Calculated properties

[PBE+D3(BJ)] ZrSSe, sheet, two layers, turned 180°, S over Zr (remark: doubtful): ionization potential (IP) = 5.79 eV
[rev-vdW-DF2] MoTe2 (molybdenum ditelluride), 2D sheet, two layers, parallel, Te over Te: ionization potential (IP) = 5.08 eV
[LDA+SOC] Ga2 Se1 Te1, 2D sheet, two layers, parallel, Te over Se (remark: doubtful): ionization potential (IP) = 5.33 eV
[r2SCAN] TiS2 (titanium disulfide), 2D sheet, two layers, turned 180°, S over Ti (remark: doubtful): ionization potential (IP) = 5.94 eV
[PBE0@PBE] H1 Si3, 2D sheet, two layers, parallel, H over a hollow: ionization potential (IP) = 5.31 eV
[rSCAN] MoS2 (molybdenum disulfide), 2D sheet, two layers, parallel, S over S: ionization potential (IP) = 5.94 eV
[r2SCAN+D3(BJ)] GaS (gallium(II) sulfide), 2D sheet, two layers, turned 180°, S over a hollow: ionization potential (IP) = 6.15 eV
[MS2] SnS2, sheet, two layers, parallel, S over a deeper S: ionization potential (IP) = 7.01 eV
[PBE+D2] MoSe2 (molybdenum diselenide), 2D sheet: ionization potential (IP) = 5.30 eV
[LDA+SOC] S1 Se1 Si1, 2D sheet (remark: doubtful): ionization potential (IP) = 5.99 eV
[optB88-vdW] In2 Se1 Te1, 2D sheet, two layers, turned 180°, Se over In (remark: doubtful): ionization potential (IP) = 4.73 eV
[PBE+D3(BJ)] InSe (indium monoselenide), 2D sheet, two layers, turned 180°, Se over Se: ionization potential (IP) = 5.73 eV